## wz-GaN:Li,Hf with 4.17% Li and 8.33% Hf as percentages of all cation sites, zero external stress, random alloy modelled by one Ga42Hf4Li2N48 SQS, no domain walls
hybrid DFT (HSE06) results
remark: the same calculation in r2SCAN+rVV10 missed its lab check
piezoelectric strain coefficient d33: 4.2 pm/V
piezoelectric strain coefficient d31: -1.9 pm/V
piezoelectric strain coefficient d15: -3.1 pm/V
effective piezoelectric coefficient d33,f of a clamped film along c: 3.02 pm/V

## polar orthorhombic (space group No. 29) Hf0.5Zr0.5O2 with Al on 6.25% of cation sites, compensating V_O on 1.56% and uncompensated V_O on 3.12% of O sites, at zero stress, single quasirandom Hf15Zr15Al2O61 supercell without domain walls, tensor axes: 1 long axis, 3 along P (P = 0 in fluorite)
DFT-PBEsol results
remark: not checked against measurements; uncertain, as one strain is very soft
piezoelectric strain coefficient d33: -2.6 pm/V
piezoelectric strain coefficient d31: -3.0 pm/V
piezoelectric strain coefficient d32: -1.0 pm/V
piezoelectric strain coefficient d15: -3.5 pm/V
piezoelectric strain coefficient d24: 12.6 pm/V

## wz-GaN:Li,Hf with 8.33% Li and 16.7% Hf as percentages of all cation sites, zero external stress, random alloy modelled by one Ga36Hf8Li4N48 SQS, no domain walls
DFT-PBEsol results
remark: the same calculation in r2SCAN+rVV10 missed its lab check
piezoelectric strain coefficient d33: 9.4 pm/V
piezoelectric strain coefficient d31: -3.5 pm/V
piezoelectric strain coefficient d15: -3.9 pm/V
effective piezoelectric coefficient d33,f of a clamped film along c: 6.45 pm/V

## Sn-alloyed polar Pca2₁ HfO2 with Sn on 3.12% of cation sites, at zero stress, single quasirandom Hf31SnO64 supercell without domain walls, tensor axes: 1 long axis, 3 along P (P = 0 in fluorite)
r2SCAN+rVV10 results
remark: not checked against measurements
piezoelectric strain coefficient d33: -2.3 pm/V
piezoelectric strain coefficient d31: -3.1 pm/V
piezoelectric strain coefficient d32: -1.7 pm/V
piezoelectric strain coefficient d15: -2.8 pm/V
piezoelectric strain coefficient d24: 6.0 pm/V
effective piezoelectric coefficient d33,f of a clamped film along c: -3.69 pm/V

## polar orthorhombic (Pca21) ZrO2 with Gd on 3.12% of the cation sites and F on 1.56% of the anion sites, stress-free, one quasi-random Zr31GdO63F cell, single domain, axis 1 the long one and 3 along the polarization as counted from fluorite
r2SCAN+rVV10 results
remark: not checked against measurements
piezoelectric strain coefficient d33: -2.7 pm/V
piezoelectric strain coefficient d31: -2.4 pm/V
piezoelectric strain coefficient d32: -3.1 pm/V
piezoelectric strain coefficient d15: -2.9 pm/V
piezoelectric strain coefficient d24: 8.4 pm/V
effective piezoelectric coefficient d33,f of a clamped film along c: -4.48 pm/V

## polar orthorhombic (Pca21) HfO2 with Al on 12.5% of the cation sites and compensating vacancies on 3.12% of the O sites, with the dopants filling adjacent cation planes in turn, normal to the polar phase's a axis, stress-free, Hf28Al4O62 cell, single domain, axis 1 the long one and 3 along the polarization as counted from fluorite
r2SCAN+rVV10 results
remark: not checked against measurements; uncertain, as one strain is very soft
piezoelectric strain coefficient d33: -4.4 pm/V
piezoelectric strain coefficient d31: -5.9 pm/V
piezoelectric strain coefficient d32: -1.0 pm/V
piezoelectric strain coefficient d15: -5.1 pm/V
piezoelectric strain coefficient d24: 7.1 pm/V

## Yb-substituted wurtzite GaN (4.17% cation-site substitution), zero external stress, random alloy modelled by one Ga46Yb2N48 SQS, no domain walls
DFT-PBEsol results
remark: the same calculation in r2SCAN+rVV10 missed its lab check
piezoelectric strain coefficient d33: 3.4 pm/V
piezoelectric strain coefficient d31: -1.7 pm/V
piezoelectric strain coefficient d15: -3.5 pm/V
effective piezoelectric coefficient d33,f of a clamped film along c: 2.40 pm/V

## wurtzite Ga0.75Sc0.25N with La on 12.5% of the cation sites, stress-free, one quasi-random Ga30Sc12La6N48 cell, single domain
DFT (LDA) results
remark: the same calculation in r2SCAN+rVV10 missed its lab check
piezoelectric strain coefficient d33: 18.9 pm/V
piezoelectric strain coefficient d31: -7.8 pm/V
piezoelectric strain coefficient d15: -6.6 pm/V
effective piezoelectric coefficient d33,f of a clamped film along c: 10.24 pm/V